| compound | space group | functional | result |
|---|---|---|---|
| CsCoCl3 | P63/mmc | r2SCAN+U+rVV10 | calculated smallest direct gap 3.02 eV |
| SmHoIn2O6 | Amm2 | the learned potential PET-OMat, at its own relaxed structure and not DFT's | MLIP-relaxed volume 13.01 A^3/atom; MLIP formation energy (MLIP-relaxed structures) -2.484 eV/atom; formation energy with respect to competing phases, with relaxations and energies from the same ML interatomic potential 81 meV/atom |
| RuAt2 | Fd-3m, no. 227 | DFT (r2SCAN) | ΔE_f 0.1 eV/atom |
| LaPt4Cd intermetallic | P63mc, no. 186 | DFT (r2SCAN) | ΔE_f -0.8 eV/atom |